DFT results

DFT-PBEsol gives CsKRhF6 (P3m1) a V/N of 17 A^3/atom.
DFT-r2SCAN gives Y4ScSb5 (I4/m) a V/N of 29 A^3/atom.